Task: estimate the DFT (PBEsol) result for a single Al adatom on the Al_0.75Co_0.25 surface alloy on Al(111) (alloyed in the top layer only) (remark: not checked against measurements; a lower route may have been missed; the adatom is partly embedded, or the surface buckles under it; probably depends on the cell's size; the clean slab's structure differs between functionals; the added element's arrangement is assumed).
Answer: E$_{a}$ for hopping along the fast-diffusion direction 1.462 eV